Simulation summary

| Compound | Case | Theory | Remark | Result |
|---|---|---|---|---|
| isolated slab with 7 metal-atom layers built from bulk Fm-3m HfO2 in the (110) orientation | no adsorbates, symmetry imposed | r2SCAN+rVV10 | not checked against measurements; keeps its phase only while its symmetry is held | cation layer 1 effective coordination number (layers numbered from the surface, mean of top and bottom) 5.8; cation layer 2 effective coordination number (layers numbered from the surface, mean of top and bottom) 7.7; cation layer 3 effective coordination number (layers numbered from the surface, mean of top and bottom) 7.9; cation layer 4 effective coordination number (layers numbered from the surface, mean of top and bottom) 8.0 |
| a free-standing (111) film of 5 cation layers cut from polar orthorhombic (Pca21) Hf0.5Zr0.5O2 | polar axis c, Hf and Zr in alternate planes, at +1.5% biaxial strain, bare | r2SCAN+rVV10 | not checked against measurements | eff. coordination no., cation layer 1 from the positive-polarization side 5.5; eff. coordination no., cation layer 2 from the positive-polarization side 6.6; eff. coordination no., cation layer 3 from the positive-polarization side 6.5; eff. coordination no., cation layer 4 from the positive-polarization side 6.6; eff. coordination no., cation layer 5 from the positive-polarization side 5.6 |